Computed values

crystal  space group  case  measured  theory  remark  result
MgZnIn4O8  F-43m, cubic  -  -  AM05  doubtful  directionally averaged hole effective mass (harmonic mean) 1.639 m_0
NiCu2  Immm, orthorhombic  -  -  PBE  -  Fermi-surface average of vF 4.769 10⁵ m/s
ordered Ge0.75Si0.25O2  R-3, rhombohedral  Al-for-Ge substitution (Al_Ge), 1-in-6 replacement  -  PBEsol  doubtful: the moment doesn't fit the electron count, so bands are partly filled on this k-mesh  total spin magnetic moment of the cell 0.656 μ_B; largest on-site spin moment 0.046 μ_B
GaAlB4N6  P3m1, trigonal  neutral N vacancy defect (Vac_N) (site 3 of 6), supercell of 48 atoms  -  PBE  -  mean outward displacement of first-shell atoms from the defect site 0.318 Å; max. displacement of host atoms 0.323 Å
(110) zinc-blende GaN surface  -  film 9.5 angstroms in thickness  -  LDA  -  mean nearest-neighbor separation 1.887 Å; height difference between the highest and lowest nuclei in the film 7.926 Å; minimum nearest-neighbour distance 1.826 Å
delafossite CuInO2  -  Pb-for-Cu substitution (Pb_Cu), 1-in-7 replacement  -  PBE  -  energy of substitution 0.57 eV
(001) CrB-type HfNi surface  -  film 6.1 angstroms in thickness  -  PBE  -  electronic density of states near the Fermi level (within about 0.2 eV) 1.060 states/eV per atom
Sr2TiO4  Fmmm, orthorhombic  neutral Ti vacancy defect (Vac_Ti), -2% biaxial strain in the (110) plane of the ordered structure, 35-atom supercell  -  SCAN  -  total spin magnetic moment of the cell 4 μ_B; largest on-site spin moment 0.679 μ_B
Ge2SiP3  Cm, monoclinic  sheet, 1-layer slab  -  LDA  doubtful: it includes the strain energy of another functional's geometry  E_f 0.03 eV atom⁻¹
CuAu-type In0.5Ga0.5P  -  -  -  PBE  -  Debye temperature from elastic constants 346.5 K
V2MoRu  Fm-3m, cubic  neutral Mo antisite on the Ru site (Mo_Ru), 32-site supercell, all Δμ = 0 relative to the elemental phases  -  vdW-DF  doubtful: it includes the strain energy of another functional's geometry  E_form 0.53 eV
body-centered tetragonal ZnO  -  -  ZnO (hexagonal): band gap = 3.3 eV (298 K, direct, approximate)  PBE  -  calculated band gap 0.79 eV